TiSn3SSe7 (P3m1, no. 156) by r2SCAN+D3(BJ) => volume 24.8 Å³ per atom